Q: What does r²SCAN+rVV10 give for pentakis(dimethylamido)tantalum adsorbed on a full inhibitor layer of acetylacetone (enol) (bound by Hacac → C5H7O2* + ½ H2; 2.7 per nm²), less one molecule per cell, on bare Cu(111) surface (1.48 nm² cell)?
A: The d_min(H_molecule–Cu_surface) is 2.56 Å, the vertical distance of the precursor's Ta above the undisturbed layer's highest heavy atom is 2.3 Å and the Bader charge of the adsorbate is -0.02 e.